Calculated properties

La2GeI2 (space group R-3m), at 2 GPa; DFT-HSE06; calculated minimum direct energy gap: 0.652 eV
PN2Br5 (space group P1); DD-RSH-CAM; calculated minimum direct energy gap: 3.616 eV